When an O atom (of a hydroxyl; neighbours Zn at 1.96 Å (which has 5 O), In at 2.12 Å (4 O); H at 0.967 Å; 0.97 Å from the defect) at interstitial H (charge -1; as a hydroxyl; nearest metals Zn at 2.4 Å, Ga at 2.5 Å, In at 2.5 Å, In at 2.8 Å and Ga at 3.2 Å) in low-density amorphous InGaZnO₄ (5.53 g/cm³) is calculated with LAK on r²SCAN geometries (remark: such values missed their lab check; a learned potential made the glass; metals trap two of the electrons, and in HSE06 such forms are almost never as stable as charge +1; includes a lasting rearrangement of the glass), the quadrupole coupling C_Q of ¹⁷O is -6.62 MHz and the field-gradient asymmetry η is 0.64.

We ran HSE06 on r²SCAN geometries on an O atom (bonded to 3 In and 1 Zn at 1.93 to 2.27 Å) in amorphous In-Ga-Zn oxide (In:Ga:Zn = 3:2:1) (defect-free, quenched sample 2) (remark: such values missed their lab check; a learned potential made the glass) and found that its quadrupole coupling C_Q of ¹⁷O is -1.67 MHz.